| compound | symmetry | method | ΔH<sub>f</sub> [eV per atom] |
|---|---|---|---|
| Mn<sub>3</sub>CuAl<sub>4</sub> | Pmmm | SevenNet-l3i5 (machine-learned potential) | -0.30 |